Mo3C (molybdenum carbide) (space group Pnma, No. 62) was studied in DFT (PBEsol), where its volume equals 12.6 Å³ per atom. Ti4Ta3VC8 (titanium tantalum vanadium carbide) (space group C2/m, No. 12) was studied in PET-OMAD-S (machine-learned potential), where its shear modulus (Hill average) equals 164.7 GPa, its Young's modulus (Hill average) equals 409.4 GPa, its Poisson's ratio (Hill average) equals 0.243, its longitudinal speed of sound in a polycrystal equals 7.341 km/s, its transverse speed of sound in a polycrystal equals 4.275 km/s and its elastic Debye temperature equals 652.1 K.